First-principles data

Calculations on the (10-11) surface of AlB2-type scandium diboride (film thickness 12.8 Å) with PBEsol yield a work function of 3.8 eV. Experiment gives ScB2 (P6/mmm) a work function of 2.9 eV (Richardson constant 4.6 A/cm2K2).
Calculations on a substitutional As impurity at the Si site in cubic TaIrSi (tantalum iridium silicide) (space group F-43m) (substitution level 1/16) with PBEsol (remark: doubtful: the moment doesn't fit the electron count, so bands are partly filled on this k-mesh) yield a net spin moment of the cell of 0.510 μB and a largest spin moment on one atom of 0.024 μB.
Calculations on trigonal Bi4In3AlRb4H4 (space group P3m1) with LAK (remark: doubtful: it includes the strain energy of another functional's geometry) yield a formation energy of -0.3 eV/atom.
Calculations on a substitutional Br impurity at the Cl site (site 1 of 2) in tetragonal Cs2AgPbCl6 (cesium silver lead chloride) (space group I4/m) (substitution level 1/18) with PBEsol yield a lattice constant a of 7.508 Å, a lattice constant c of 10.66 Å, a mean distance from the doped site to its 2 nearest neighbours of 2.748 Å and a change in volume per atom of 0.872 %.
Calculations on a neutral missing Zn atom in orthorhombic ZnCdSeTe (space group I2_12_12_1) (32-atom supercell, referenced to the pure elements) with r²SCAN+SOC (remark: doubtful: it includes the strain energy of another functional's geometry) yield a formation energy of 2.8 eV.
With PBEsol+DMFT, we obtain for the (110) surface of monoclinic Fe-Co compound FeCo2 (space group C2/m) (film thickness 6.8 Å) a largest lasting moment of a d shell in the paramagnet of 2.527 μB and a largest instantaneous moment of a d shell of 2.757 μB.
With r²SCAN, we obtain for a substitutional Nb impurity at the Sc site in thortveitite-type scandium disilicate (substitution level 1/6) (remark: doubtful) a largest spin moment on one atom of 1.184 μB.
With HSEsol, we obtain for a thin film exposing the (10-10) face of Mn-Sn compound Mn3Sn (about 9 Å thick, with germanium in place of the outermost tin) a calculated band gap of 0.0 eV.